DFT results

Within HSE06 hybrid DFT, the complex formed by a sulfur atom occupying an oxygen lattice site and the gallium vacancy in beta-gallium oxide (Ga site with 4 O neighbours at a mean 1.84 Å and O site with 3 Ga neighbours at a mean 1.87 Å, magnetic moment 1 μ_B at q = +2 and 0 μ_B at q = +1, metastable configuration at q = +1) (remark: it has rearranged away from the named sites; one charge is never the lowest (negative U); the same atoms are lower as another defect; the host also self-traps holes; such barriers missed their lab check, and real ones can be far lower) is found to have an E_b (Marcus), hole capture, q = +1 of 0.38 eV.
Within r2SCAN+rVV10, polar orthorhombic (Pca21) ZrO₂ with La on 3.12% of the cation sites and V on 3.12% of the cation sites (zero stress, one Zr₃₀LaVO₆₄ special quasirandom structure (SQS)) (remark: not checked against measurements) is found to have an isotropic aggregate bulk modulus, (K_V + K_R)/2 of 187 GPa and a G_VRH of 95 GPa.